Simulation summary

| Crystal | Symmetry | Case | Method | Result |
|---|---|---|---|---|
| CsKIn2F6 | Cm | - | r²SCAN+rVV10 | bulk modulus 35 GPa |
| CaY3ZnInSe8 | Pmc21 | (110) surface | r²SCAN+rVV10 | surface energy 0.67 J/m2 |